Computed values

crystal	space group	case	method	binding energy of chains in HSE06 without a dispersion term [meV/Å]
SiTe2	Ibam	scheme: MBD, parts: chains	the tool for HSE06 with many-body dispersion	-8
monoclinic TeBr	C2/m	scheme: MBD, parts: chains	HSE06 without dispersion (on r2SCAN+rVV10's structures)	-8